r2SCAN meta-GGA predicts that La2C2N4IBr (Pm) has an average electron effective mass of 1.86 mₑ.
GGA-PBEsol predicts that TaNb2B6 (R-3m, no. 166) has a cell volume per atom of 9.1 A^3/atom.
HSE06 hybrid DFT predicts that NiAuIn (F-43m, no. 216) has a theoretical band gap E_g of 0.00 eV.
r2SCAN meta-GGA gives CsNa2BiBr6 (R3) (+2.4% biaxial strain in the (0001) plane, other dimensions held) a strain energy of 4.008 meV per atom and a ⟨σ_∥⟩ (tension positive) of 0.709 GPa.
RPA@r2SCAN gives Sc2HfLi (P4/mmm, no. 123) (remark: doubtful: it includes the strain energy of another functional's geometry) a ΔH_f of 0.10 eV per atom.
PET-OMat-S (machine-learned potential) predicts that Fe3CoNi2 (Pmmm, no. 47) (remark: without LO-TO splitting) has a maximum zone-center phonon frequency (no LO-TO splitting) of 286 1/cm.
HSE06 hybrid DFT predicts that Al2In2AsBi3 (Pmm2) has a cell volume per atom of 32.4 A^3/atom.
HISS gives NbP2 (C2/m, no. 12) a theoretical band gap E_g of 0.00 eV.
GGA-PBEsol predicts that Zr3NbCN3 (Amm2, no. 38) has a cell volume per atom of 11.7 A^3/atom.
r2SCAN meta-GGA predicts that Ti3NbAl2C2 (P3m1, no. 156) has a lowest optical phonon frequency at Γ (imaginary shown as negative) of 95.13 1/cm.
r2SCAN+D4 gives K2CuBi (Cmcm) a theoretical E_g (direct) of 1.341 eV.
PET-OMat-S (machine-learned potential) predicts that Zn2SnSe4 (I-42m, no. 121) has a ΔH_f of -0.54 eV per atom.
GGA-PBEsol predicts that Ta2AlC (R3m, no. 160) (remark: without LO-TO splitting) has a maximum zone-center phonon frequency (no LO-TO splitting) of 679 1/cm.
vdW-DF-cx gives TaVIr6Al4 (I4/mmm, no. 139) (+2.4% uniaxial strain along [001], other dimensions held) a DOS within ~0.4 eV of E_F of 0.390 states/eV per atom.
PET-OMat-S (machine-learned potential) predicts that Mn3Ga2Al (Cmmm, no. 65) (+1.5% shear strain between [010] and [001]) (remark: without LO-TO splitting) has a maximum zone-center phonon frequency (no LO-TO splitting) of 318 1/cm.
DD-RSH-CAM predicts that BeAg2GeTe3Se (P1) (+3% biaxial strain in the (001) plane, other dimensions held) has a theoretical E_g (direct) of 1.283 eV.
r2SCAN meta-GGA gives PdWP2 (P63/mmc, no. 194) a cell volume per atom of 15.1 A^3/atom.
HSE06 hybrid DFT gives Pb5SSe3Te (R3m) (remark: doubtful) an average electron effective mass of 0.15 mₑ.
GGA-PBEsol gives Zr2In (P63/mmc) (remark: without LO-TO splitting) a maximum zone-center phonon frequency (no LO-TO splitting) of 207 1/cm.
r2SCAN meta-GGA gives FeAu5 (Cmmm) a ρ of 17.05 g cm⁻³, an avg. NN distance r_NN of 2.824 angstrom, a lattice parameter a of 4.114 angstrom, a b-axis lattice constant of 12.44 angstrom, a lattice parameter c of 3.959 angstrom and a mean distance d_avg of the 12 nearest atoms from the Fe site of 2.853 angstrom.
r2SCAN meta-GGA gives Sc4Ga5Si3 (Cm) a ρ of 4.791 g cm⁻³, an avg. NN distance r_NN of 2.693 angstrom, a lattice parameter a of 7.968 angstrom, a b-axis lattice constant of 7.671 angstrom, a lattice parameter c of 7.226 angstrom and an interaxial angle β in the conventional cell of 105.9 deg.
r2SCAN meta-GGA predicts that HfZr3CN2 (Imm2, no. 44) has an electron-phonon resistivity at 300 K of 52.0 μΩ·cm.
DFT-LDA predicts that Sc6Bi2SbS3 (C2/m, no. 12) has a DOS within ~0.4 eV of E_F of 0.551 states/eV per atom.
mBEEF predicts that LiSnP (R-3m) has a cell volume per atom of 20.2 A^3/atom.